DFT results

At the DFT-r2SCAN level, CsCrS2 (Immm) shows a cell volume per atom of 31.0 Å^3/atom.